DFT results

When Pd5Ni4 in Immm (+2% uniaxial strain along [100], other dimensions held) is calculated with DFT-PBEsol, the density of states within about 0.2 eV of the Fermi energy is 1.623 states/eV per atom, the spin polarization near E_F is -75.27 %, the maximum atom-resolved spin moment is 0.810 μ_B, the E_strained − E_unstrained is 4.663 meV per atom and the uniaxial stress (tension positive) is 5.669 GPa.
We ran r2SCAN+rVV10 on ReMoTiS6 in P3m1 and found that its cell volume per atom is 18 Å³/atom.